DFT results

DFT-LDA gives Sc at the Ca position (Sc_Ca) (next to 4 As and 6 Pt) in CaPtAs (space group No. 26) (1 out of 8) (remark: doubtful: it includes the strain energy of another functional's geometry) a substitution energy of 0.1 eV.
r2SCAN meta-GGA predicts that Ti4Ir2Co(0001) (space group No. 166) (13.8 Å thick film) has a surface energy of 1.5 J/m2.
TM predicts that the (110) surface of ThNiPb (space group F-43m) (9.3 Å film) has an electron affinity of 3.4 eV.
DFT (PBEsol) gives Pd6AuSb2(010) (space group No. 12) (6.2 Å thick film) a work function of 4.9 eV.
r2SCAN+D4 gives Ga3Al2P2As3 (space group No. 8) a calculated widest gap near the Fermi level of 1.758 eV and a calculated gap between filled and empty levels of 1.758 eV.
N12 predicts that TaNb2W8 (space group No. 12) has a density of states within about 0.4 eV of the Fermi level of 0.450 states/eV per atom.
DFT-LDA predicts that Mg2SeTe(11-20) (space group No. 160) (15.3 Å thick film) (remark: doubtful: it includes the strain energy of another functional's geometry) has a surface energy of 0.4 J/m2.
optB88-vdW gives a neutral Pd-on-In antisite (Pd_In) in Pd5InGe (space group No. 123) (calculated in a cell of 28 atoms) a density of states within about 0.4 eV of the Fermi level of 0.479 states/eV per atom.